Computed values

With rev-vdW-DF2, we obtain for an ordered monolayer of the alkyne C6H10 (R-C≡CH → RCC* + ½ H2, R = butyl) on bare TiN(100) (remark: not checked against measurements; a small difference, which magnifies errors) an incremental reaction energy per added molecule (3.20 → 3.74 nm⁻², negative if exothermic) of -0.5 eV and an incremental reaction energy per added molecule (3.74 → 4.48 nm⁻², negative if exothermic) of -0.1 eV.

With rev-vdW-DF2, we obtain for an ordered monolayer of the alcohol C12H26O (R-OH → RO* + ½ H2, R = dodecyl) on bare Mo(110) surface (remark: not checked against measurements; a small difference, which magnifies errors) an incremental reaction energy per added molecule (3.58 → 4.09 nm⁻², negative if exothermic) of -2.4 eV and an incremental reaction energy per added molecule (4.09 → 4.77 nm⁻², negative if exothermic) of -2.1 eV.

Calculations on an ordered monolayer of the sulfonic acid C6H6O3S (R-SO3H → RSO3* + ½ H2, R = phenyl) on bare Cu(111) with BEEF-vdW on rev-vdW-DF2 geometries (remark: not checked against measurements; a small difference, which magnifies errors) yield an incremental reaction energy per added molecule (3.64 → 4.55 nm⁻², negative if exothermic) of -1.0 eV and an incremental reaction energy per added molecule (4.55 → 5.21 nm⁻², negative if exothermic) of 5.6 eV.

Calculations on an inhibitor layer of CF3C2H4SH (bound by CF3C2H4SH + OH* → C3H4SF3* + H2O) on amorphous SiO₂ film surface with an areal OH density of 4.1/nm² (surface cell area 1.45 nm²) with optB88-vdW//r2SCAN+rVV10 (remark: r2SCAN+rVV10 missed its lab check on layers' densities and losses; one patch of a glass that a learned potential made; the slab has a lower form; this layer may not form) yield a ΔE per molecule added, θ = 0 → 0.7 nm⁻² of 0.10 eV, a ΔE per molecule added, θ = 0.7 → 1.4 nm⁻² of 0.27 eV, a ΔE per molecule added, θ = 1.4 → 2.1 nm⁻² of 0.20 eV and a ΔE per molecule added, θ = 2.1 → 2.8 nm⁻² of 0.25 eV.

With r2SCAN+rVV10 on rev-vdW-DF2 geometries, we obtain for an ordered monolayer of the phosphonic acid C2H7O3P (R-PO(OH)2 → RPO3H* + H*, R = ethyl, H* on a surface anion) on bare α-Al2O3(0001) (remark: not checked against measurements; a small difference, which magnifies errors; at one density or more, protons moved, so the layer isn't quite the equation's product; at one density or more, includes a rearrangement of the surface) an incremental reaction energy per added molecule (2.56 → 3.41 nm⁻², negative if exothermic) of -1.4 eV and an incremental reaction energy per added molecule (3.41 → 5.11 nm⁻², negative if exothermic) of -3.6 eV.

Calculations on an ordered monolayer of the alkyne C8H6 (R-C≡CH → RCC* + ½ H2, R = phenyl) on bare Ru(0001) surface with optB88-vdW on rev-vdW-DF2 geometries (remark: not checked against measurements; a small difference, which magnifies errors) yield an incremental reaction energy per added molecule (3.17 → 3.97 nm⁻², negative if exothermic) of -2.8 eV and an incremental reaction energy per added molecule (3.97 → 4.54 nm⁻², negative if exothermic) of -1.9 eV.

Calculations on an ordered monolayer of the phosphonic acid C10H6F17O3P (R-PO(OH)2 → RPO3H* + H*, R = 1H,1H,2H,2H-perfluorodecyl, H* on a surface anion) on pristine (101) face of TiO₂ in the anatase structure with optB88-vdW on rev-vdW-DF2 geometries (remark: not checked against measurements; a small difference, which magnifies errors) yield an incremental reaction energy per added molecule (2.07 → 2.58 nm⁻², negative if exothermic) of -4.1 eV and an incremental reaction energy per added molecule (2.58 → 3.45 nm⁻², negative if exothermic) of -3.3 eV.

With rev-vdW-DF2, we obtain for an ordered monolayer of the phosphonic acid C10H6F17O3P (R-PO(OH)2 → RPO3H* + H*, R = 1H,1H,2H,2H-perfluorodecyl, H* on a surface anion) on clean (-111) surface of monoclinic HfO₂ (remark: not checked against measurements; a small difference, which magnifies errors; at one density or more, protons moved, so the layer isn't quite the equation's product) an incremental reaction energy per added molecule (2.29 → 3.44 nm⁻², negative if exothermic) of -2.5 eV.

With HSE06-D3(BJ)//r2SCAN+rVV10, we obtain for an inhibitor layer of HCOOH (bound by HCOOH + NH2* → CHO2* + NH3) on a-Si₃N₄ with an areal density of 4.3 per nm² for NH₂ and 4.3 per nm² for NH (surface cell area 1.16 nm²) (remark: r2SCAN+rVV10 missed its lab check on layers' densities and losses; one patch of a glass that a learned potential made; the slab has a lower form) a ΔE per molecule added, θ = 0 → 0.9 nm⁻² of -0.67 eV, a ΔE per molecule added, θ = 0.9 → 1.7 nm⁻² of -0.43 eV, a ΔE per molecule added, θ = 1.7 → 2.6 nm⁻² of -0.39 eV, a ΔE per molecule added, θ = 2.6 → 3.4 nm⁻² of -0.29 eV and a ΔE per molecule added, θ = 3.4 → 4.3 nm⁻² of -0.32 eV.

With r2SCAN+rVV10, we obtain for an inhibitor layer of butanethiol (bound by BuSH + OH* → C4H9S* + H2O) on silicon (100)-(2×1) surface in which every dimer carries one OH group and one hydrogen atom (OH always on the same side of the row) (surface cell area 1.18 nm²) (remark: this method missed its lab check on layers' densities and losses; this layer may not form) a ΔE per molecule added, θ = 0 → 0.8 nm⁻² of -0.21 eV, a ΔE per molecule added, θ = 0.8 → 1.7 nm⁻² of -0.22 eV, a ΔE per molecule added, θ = 1.7 → 2.5 nm⁻² of -0.08 eV and a ΔE per molecule added, θ = 2.5 → 3.4 nm⁻² of -0.10 eV.

With optB88-vdW//r2SCAN+rVV10, we obtain for an inhibitor layer of imidazole (bound by imidazole → C3H3N2* + ½ H2) on clean W(110) surface (surface cell area 1.48 nm²) (remark: r2SCAN+rVV10 missed its lab check on layers' densities and losses) a ΔE per molecule added, θ = 4 → 4.7 nm⁻² of -1.44 eV, a ΔE per molecule added, θ = 4.7 → 5.4 nm⁻² of -0.98 eV, a ΔE per molecule added, θ = 5.4 → 6.1 nm⁻² of -0.79 eV and a ΔE per molecule added, θ = 6.1 → 6.7 nm⁻² of 0.87 eV.